Computed values

1. Cu14GeZn (#38): r2SCAN+D3(BJ)-ATM+SOC DOS within ~0.4 eV of E_F 0.296 states/eV per atom
2. Br2Cl4Rb2V (#139), Cs atom occupying a Rb lattice site (Cs_Rb), substitution level 1/8: r2SCAN (remark: doubtful: the cells may be in different spin or electronic states, so their differences needn't come from the stated change) DOS within ~0.4 eV of E_F 0.157 states/eV per atom, largest single-site spin moment (m_max) 1.005 Bohr magnetons